InGa₂P₃ (I4̄m2, No. 119), strained +2.25% in shear between [100] and [001] by HSE06@PBE -> computed min. direct gap 1.972 eV
Cd5HgS6 (P3m1), +2.25% shear strain between [0001] and [11-20] by LDA -> hole eff. mass (directional harmonic avg.) 0.217 m₀, E(ε) − E(0) 0.581 meV/atom, shear stress component 0.337 GPa
Co₂NiSn (Fm3̄m, No. 225) by MACE-MPA-0 (machine-learned potential) -> minimum optical phonon frequency ω_min at the Γ point (imaginary modes negative) 136.0 cm⁻¹
ZnSiS₃ (R3c, No. 161), ε_[0001] = +1%, uniaxial by PBE -> lattice constant a 6.069 Å, lattice parameter c 16.41 Å, ρ 3.611 g/cm^3, average nearest-neighbor distance 2.295 Å, minimum distance from Si to its nearest neighbors 2.262 Å, longest Si–X distance (X = first-shell neighbor) 2.515 Å